crystal  space group  functional  energy of mixing ΔE_mix (reference states: GaAl3N3As and GaAl3P3As, both in space group Pm) [meV per atom]
GaAl3PN2As  No. 6  DFT-LDA  5.543